HfCu2Al [P6_3/mmc], (10-10)-oriented surface, 10.8 Å thick
functional: DFT-HSE06
remark: doubtful: it includes the strain energy of another functional's geometry
surface energy: 2.37 J/m²

Sc7Co2S2 [Imm2], (0 1 0)-oriented surface, 13.5 Å thick
functional: DFT-HSE06
work function: 3.63 eV

ordered ZnS0.75Se0.25 [Pmc2_1], Ga(Zn) defect (site 2 of 4), on 1 of 16 sublattice sites
functional: r2SCAN+D3(BJ)
remark: doubtful: it includes the strain energy of another functional's geometry
substitution energy: 1.83 eV

Zr2IrZn [P2_1/m], (0 1 0)-oriented surface, 8.6 Å thick
functional: optB88-vdW
remark: doubtful: it includes the strain energy of another functional's geometry
surface energy: 2.09 J/m²

Ni3PtSi8 [Pm-3m]
functional: DFT-r2SCAN
density of states within about 0.4 eV of the Fermi level: 0.242 states/eV per atom
shear modulus (Hill average): 47.22 GPa
Young's modulus (Hill average): 129.1 GPa
energy of mixing from NiSi2 and PtSi2 in the Fm-3m structure: 20.89 meV/atom
Poisson's ratio (Hill average): 0.367
longitudinal speed of sound in a polycrystal: 6.122 km/s

LaFeF6 [Fm-3m], (0 0 1)-oriented surface, 12.8 Å thick
functional: EV93
largest spin moment on one atom: 4.191 μB

W2Mo3S6Se4 [Cm]
functional: GFN1-xTB (tight binding)
hole mass (harmonic mean over directions): 0.929 m_e

Mg2PdNi [P4/mmm], Cd(Mg) defect, on 1 of 16 sublattice sites
functional: MVS
density of states within about 0.4 eV of the Fermi level: 0.371 states/eV per atom

Mg2PtPd [Cmmm]
functional: WC
density of states within about 0.4 eV of the Fermi level: 0.247 states/eV per atom

wurtzite InP [P6_3mc], Ti(In) defect, on 1 of 24 sublattice sites
functional: optPBE-vdW
remark: doubtful: the moment doesn't fit the electron count, so bands are partly filled on this k-mesh
net spin moment of the cell: 0.750 μB
largest spin moment on one atom: 0.563 μB

Co3CuAl2 [P3m1], (11-20)-oriented surface, 3.9 Å thick
functional: DFT-PBEsol
computed band gap: 0.00 eV

Hf2N [Pnnm], (0 1 0)-oriented surface, 8.2 Å thick
functional: optB88-vdW
remark: doubtful: it includes the strain energy of another functional's geometry
surface energy: 2.67 J/m²

Sr2Ag [C2/m], (0 0 1)-oriented surface, 22.5 Å thick
functional: BEEF-vdW
remark: doubtful: it includes the strain energy of another functional's geometry
surface energy: 0.48 J/m²

RuCo2NiRh2Al6 [Pmm2]
functional: DFT-r2SCAN
formation energy: -0.81 eV per atom

PtNiC6N6 [Fm-3m]
functional: PBEsol+DMFT
largest lasting moment of a d shell in the paramagnet: 1.763 μB
largest instantaneous moment of a d shell: 1.845 μB

W4Mo2C3 [Cm], neutral V(W) defect (site 1 of 3), 27-atom supercell, referenced to the pure elements
functional: DFT-r2SCAN
formation energy: 1.59 eV

Y3ZnGa2 [P-3m1], neutral Y vacancy (next to 5 Ga and 3 Zn), 36-atom cell
functional: DFT-r2SCAN
mean outward shift of the defect site's first shell of neighbours: -0.573 Å
largest shift of a host atom: 0.716 Å

Sn2Ge2Si9C [Cm]
functional: HISS
volume: 20.1 Å³ per atom

TaPtAl [F-43m], (1 1 0)-oriented surface, 14.9 Å thick
functional: DFT-PBEsol
computed band gap: 0.00 eV

W5Ag, slab model of the (010) surface, approx. thickness: 14 Å, orientation: {100} (parent cubic basis), substitution: Re for outermost W
functional: HSE12s
computed band gap: 0.00 eV

antarcticite (CaH12O6Cl2), N(O) defect (3-fold site), on 1 of 12 sublattice sites
functional: DFT-HSE06
lattice constant a: 7.920 Å
lattice constant c: 4.031 Å
mean distance from the doped site to its 2 nearest neighbours: 1.024 Å
change in volume per atom: 0.397 %

Be2HgZnS4 [Cm], (010) surface, 3.7 Å film
functional: DFT-HSE06
computed smallest direct gap: 4.042 eV

ordered TiSi0.5Ge1.5 [C222], Ga(Si) defect, on 1 of 6 sublattice sites
functional: DFT-HSE06
density of states within about 0.4 eV of the Fermi level: 0.304 states/eV per atom

PdNi3 [C2/m]
functional: DFT-PBEsol
remark: without LO-TO splitting
highest zone-center phonon frequency: 290 cm⁻¹